[harmonic transition-state theory on optB88-vdW//rev-vdW-DF2] dissociation of adsorbed BNB into adsorbed BN and B on Ru(101̄5) (remark: the same calculation in rev-vdW-DF2 missed its lab check on barriers): log10 k_f(200 °C) in s⁻¹ = 0.7, log10 k_f(300 °C) in s⁻¹ = 2.9, log10 k_f(400 °C) in s⁻¹ = 4.4, base-10 logarithm of the per-site reverse rate constant in s⁻¹ at 300 °C and unit coverages = 0.5
[harmonic transition-state theory on r2SCAN+rVV10//rev-vdW-DF2] SiHOH* → OH* + SiH* on Mo(111) (remark: the same calculation in rev-vdW-DF2 missed its lab check on barriers): log10 k_f(200 °C) in s⁻¹ = 8.7, log10 k_f(300 °C) in s⁻¹ = 9.5, log10 k_f(400 °C) in s⁻¹ = 10.1, base-10 logarithm of the per-site reverse rate constant in s⁻¹ at 300 °C and unit coverages = 6.1